DFT results

bare Ir(111), band of the antisymmetric B-F stretch of F bonded to B (one mode per cell) at the reacting site before the step F* + BF2* → BF3 (earlier: BF3 dissociates at its bond to F), 1.0 nm² cell by r²SCAN+rVV10 (remark: such values missed their lab check in r2SCAN+rVV10) => harmonic normal-mode frequency 1289 1/cm
adsorbate-free Mo(110), band of the bend of CH bonded to two C and two Mo (mixed with the bend of CH bonded to two C and Mo; C-C stretch of CH bonded to two C and Mo; the 3rd highest in wavenumber of 5 such; one mode per cell) at the reacting site after the step C5H5* → C5H4* + H* (earlier: Cp is adsorbed alone), lateral cell size 1.1 nm² by PBEsol (remark: such values missed their lab check in r2SCAN+rVV10; the product may have lower forms) => harmonic normal-mode frequency 980 1/cm
wurtzite zinc oxide, Mg-Si pair (MgZn–SiZn), charge +2, Cs symmetry, local vibrational mode: the 7th highest of 9 found about its light atoms, in a phonon gap by r2SCAN (remark: its lab check passed, but had no case like this; further local modes may be missing) => mode frequency (harmonic) 322 1/cm, harmonic frequency with ²⁶Mg replacing ²⁴Mg at the defect's Mg site 319 1/cm
α-cristobalite SiO$_{2}$(101) surface with 4.9 single silanol groups per nm², band of the bend of OH bonded to Si (one mode per cell) at the reacting site after the step Zr-O-H* + Hf(NMe2)4 → Zr-O-Hf(NMe2)3* + HNMe2 (earlier: ZrCl4 binds at O-H and loses Cl as HCl, then H2O replaces the grafted group's Cl with OH, releasing HCl (three times)), lateral cell size 1.6 nm² by rev-vdW-DF2 (remark: such values missed their lab check in r2SCAN+rVV10; the product may have lower forms) => harmonic normal-mode frequency 1307 1/cm